Calculated properties

[LDA (VWN)] EuTi2Ir2 [I4/mmm], on the lattice of CaTi2Ir2: density of states N(E) averaged over approximately EF ± 0.2 eV = 1.411 states/eV per atom, DOS spin polarization near EF = 40.66 %, maximum local spin moment = 6.627 μ_B
[WC] BaScAu₂Ga₂ [P-3m1]: density of states N(E) averaged over approximately EF ± 0.2 eV = 0.560 states/eV per atom
[PBEsol+SOC] Nb2TaMo2 [I4/mmm]: density of states N(E) averaged over approximately EF ± 0.2 eV = 0.792 states/eV per atom
[DFT (PBEsol)] Ga₃Al₂N₃P₂ [R3m]: density of states N(E) averaged over approximately EF ± 0.2 eV = 0.079 states/eV per atom
[HISS+SOC] ordered In₀.₅Al₀.₅ [C2/m] (remark: doubtful: it relaxed to a cell whose proportions differ from the given one's by over 8%): density of states N(E) averaged over approximately EF ± 0.2 eV = 0.329 states/eV per atom, average vF = 16.25 10⁵ m/s
[MS-B86bl] AuLi₃ [Pm-3m]: density of states N(E) averaged over approximately EF ± 0.2 eV = 0.319 states/eV per atom
[r2SCAN meta-GGA] Sc2HfAg [P4/mmm]: density of states N(E) averaged over approximately EF ± 0.2 eV = 1.064 states/eV per atom, average vF = 2.740 10⁵ m/s
[HSE06 hybrid DFT] Au2AgCoIn2 [P-4m2] (remark: not the ground state): density of states N(E) averaged over approximately EF ± 0.2 eV = 0.345 states/eV per atom, DOS spin polarization near EF = -8.58 %, second-order elastic constant C11 = 67.99 GPa, second-order elastic constant C12 = 84.29 GPa, second-order elastic constant C13 = 76.35 GPa, second-order elastic constant C33 = 102.7 GPa
[DFT (PBEsol)] ordered In₀.₅Ga₁.₅PBi [Amm2]: density of states N(E) averaged over approximately EF ± 0.2 eV = 0.107 states/eV per atom, Voigt–Reuss–Hill shear modulus = 24.04 GPa, VRH Young's modulus = 62.74 GPa, Poisson's ratio (Voigt–Reuss–Hill average) = 0.305, longitudinal sound speed in the polycrystalline material = 3.712 km s⁻¹, transverse wave speed cT in a polycrystalline solid = 1.966 km s⁻¹
[r2SCAN meta-GGA] W4RhAl5 [P4/m], on the lattice of Ru4RhAl5: density of states N(E) averaged over approximately EF ± 0.2 eV = 0.539 states/eV per atom
[HISS+SOC] ordered PtSi₀.₇₅Ge₀.₂₅ [Pm], uniaxially strained by -1% along [001]: density of states N(E) averaged over approximately EF ± 0.2 eV = 0.198 states/eV per atom, strain energy per atom = 0.927 meV per atom, σ (uniaxial, tension positive) = -2.051 GPa
[r2SCAN-L] HfTaIn₄ [P4/mmm], +2% (001) biaxial strain, out-of-plane dimension fixed: density of states N(E) averaged over approximately EF ± 0.2 eV = 0.543 states/eV per atom, strain energy per atom = 10.92 meV per atom, mean in-plane stress σ∥ (positive = tensile) = 3.530 GPa
[HSE06 hybrid DFT] CoPt₃Ni₄ [P4/mmm] (remark: doubtful: it relaxed to a cell whose proportions differ from the given one's by over 8%): density of states N(E) averaged over approximately EF ± 0.2 eV = 0.384 states/eV per atom, DOS spin polarization near EF = -46.33 %, maximum local spin moment = 2.105 μ_B
[DFT (PBEsol)] BaRh₂Zn₃ [P6/mmm]: density of states N(E) averaged over approximately EF ± 0.2 eV = 0.284 states/eV per atom, Voigt–Reuss–Hill shear modulus = 37.25 GPa, VRH Young's modulus = 98.97 GPa, second-order elastic constant C11 = 117.1 GPa, second-order elastic constant C12 = 65.04 GPa, second-order elastic constant C13 = 90.31 GPa
[HSE06 hybrid DFT] VCu [P4/mmm] (remark: doubtful): density of states N(E) averaged over approximately EF ± 0.2 eV = 0.716 states/eV per atom
[WC] HfTiMoNi [P4mm]: density of states N(E) averaged over approximately EF ± 0.2 eV = 0.877 states/eV per atom, average vF = 3.262 10⁵ m/s